{"compound": "Nb₆Zn₇", "space_group": "R3̄m", "method": "r²SCAN+rVV10//rev-vdW-DF2", "remark": "not checked against measurements", "harmonic enthalpy of formation at 298 K [eV/atom]": -0.213}
{"compound": "orthorhombic germanium selenide", "system": "N atom occupying a Se lattice site", "method": "r²SCAN+rVV10", "Bader charge of the N atom (defect charge 0) [e]": -1.50, "Bader charge of the N atom (defect charge -1) [e]": -1.56}
{"compound": "aminated monoclinic HfO₂(001) with bridging NH₂ and OH densities of 3.8 and 3.8 nm⁻²", "system": "etch step *Hf + *NH2 + HCl(g) + H2O(g) → *Hf-Cl + H2O(g) + NH3(g) (HCl turning NH2 into NH3, with H2O as the proton's relay), 1.06 nm² cell", "method": "rev-vdW-DF2//r²SCAN+rVV10", "remark": "not checked against measurements; the surface is metastable, as it has a lower form", "co-adsorption energy of both molecules before reaction (negative if bound) [eV]": -1.00, "reaction energy (from the separated reactants to the separated products) [eV]": -0.22, "reaction energy (from the separated reactants to the separated products, at the best site found) [eV]": -0.54, "reaction energy (from the separated reactants to the adsorbed products, before desorption) [eV]": -1.62}
{"compound": "ZrP", "space_group": "Fm-3m", "system": "r2SCAN structure", "method": "PBEsol", "mean Fermi velocity [×10⁵ m/s]": 8.18}
{"compound": "TiO₂ (rutile phase, 8-f.u. supercell, 1 Ti replaced with Ge)", "system": "(110) film at +2% biaxial strain, space group Cm, the ideal rutile cell's axes a ≤ b, single domain at 0 K and fixed strain", "method": "LDA", "remark": "the same calculation in r2SCAN+rVV10 missed its lab check; functionals disagree on whether it's polar; for one orientation of the dopants; the soft mode is very sensitive to the pseudopotentials; the cell is polar, so this may be a frozen ferroelectric's response; undoped rutile TiO2 comes out much too soft", "mean static permittivity": 315, "static permittivity normal to the film": 151, "static permittivity along a": 232, "static permittivity along b": 232, "static permittivity along c": 479}
{"compound": "non-crystalline Si₃N₄ with 4.3 surface NH₂ and 4.3 surface NH per square nanometer", "system": "reaction [C5H7O2]* + HfI4 → I* + [C5H7O2]HfI3 at a full inhibitor layer of acetylacetone (enol) (bound by Hacac + NH2* → C5H7O2* + NH3; 3.4 per nm²), less one molecule per cell,, 1.16 nm² cell, gas at 10 Pa", "method": "transition-state theory on optB88-vdW//r²SCAN+rVV10", "remark": "not checked against measurements; its edge-sharing tetrahedra may be unusually reactive; one patch of a glass that a learned potential made; the slab has a lower form; with estimated vibrations", "log10 of the net rate per site in s⁻¹, ignoring competing reactions (150 °C)": -11.2, "log10 of the net rate per site in s⁻¹, ignoring competing reactions (250 °C)": -6.6, "log10 of the net rate per site in s⁻¹, ignoring competing reactions (350 °C)": -4.6}
{"compound": "polar orthorhombic HfO₂ (space group 29) with cation-site Be at 3.12% and compensating O vacancies on 1.56% of the O sublattice", "system": "(001) film at -2% biaxial strain, one quasi-random Hf31BeO63 cell", "method": "HSE06 on r²SCAN+rVV10 geometries", "remark": "not checked against measurements", "theoretical band gap (counting any defect levels) [eV]": 5.4}
{"compound": "amorphous In-Ga-Zn oxide (In:Ga:Zn = 1:3:2)", "system": "Ga atom (neighbours O at 1.83, 1.83 and 1.84 Å; H at 1.68 Å; nearest metal Ga at 2.93 Å; 1.68 Å from the defect) at an O vacancy holding one H (charge -1; as H on metal; the missing O was bonded to 1 In and 2 Ga; nearest metals Ga at 1.8 Å, Ga at 2.0 Å, Ga at 2.8 Å, In at 3.0 Å and Zn at 3.3 Å)", "method": "LAK ΔSCF on r²SCAN geometries", "remark": "not checked against measurements; a learned potential made the glass; metals trap two of the electrons, and in HSE06 such forms are almost never as stable as charge +1; includes a lasting rearrangement of the glass; without the cell's charged background, about 0.2 eV higher per unit of positive charge", "core-level Ga 2p binding-energy shift (relative to its element's mean in the defect-free film) [eV]": 0.10}
{"compound": "α-cristobalite SiO₂(101) slab terminated by 4.9 single Si–OH groups per nm² of surface", "system": "etch step (*O)3Si(NH2) + HF(g) → (*O)3SiF + NH3(g) (HF replacing NH2), 1.63 nm² cell", "method": "r²SCAN+rVV10", "zero-point correction to the activation barrier (from the adsorbed state) [eV]": 0.07, "zero-point correction to the transition-state energy (relative to the separated reactants) [eV]": 0.15, "zero-point correction to the adsorption energy before reaction [eV]": 0.07, "zero-point correction to the reaction energy (from the separated reactants to the separated products) [eV]": 0.03}
{"compound": "Zr5Sn3B", "space_group": "P63/mcm", "system": "r2SCAN structure", "method": "PBEsol + Boltzmann transport with a constant relaxation time", "remark": "the same calculation in r2SCAN missed its lab check on Hall coefficients for a constant mean free path; the mean Hall coefficient's sign depends on the scattering that is assumed; so anisotropic that a polycrystal's value can lie far from the mean", "ordinary weak-field Hall coefficient at 295 K (negative if electron-like) (field along a) [×10⁻¹⁰ m³/C]": 2.00, "ordinary weak-field Hall coefficient at 295 K (negative if electron-like) (field along c) [×10⁻¹⁰ m³/C]": -0.297, "ordinary weak-field Hall coefficient at 295 K (negative if electron-like) (averaged over directions) [×10⁻¹⁰ m³/C]": 1.23}
{"compound": "the gas-phase dissociative ionization e⁻ + WO2H → W(O)H⁺ + O + 2 e⁻", "method": "CCSD(T)//ωB97X-D3(BJ)", "remark": "not checked against measurements; some of this molecule's thresholds have a large triples correction", "thermochemical threshold energy at 0 K [eV]": 15.19}
{"compound": "an isolated pair of neutral He and F atoms", "system": "lowest electronic state found, head-on collision, by centre-of-mass energy", "method": "scalar-relativistic r²SCAN", "remark": "not checked against measurements", "distance of closest approach (at 1 eV) [Å]": 1.372, "distance of closest approach (at 3 eV) [Å]": 1.122, "distance of closest approach (at 10 eV) [Å]": 0.832, "distance of closest approach (at 30 eV) [Å]": 0.564, "distance of closest approach (at 100 eV) [Å]": 0.3814, "distance of closest approach (at 300 eV) [Å]": 0.2484}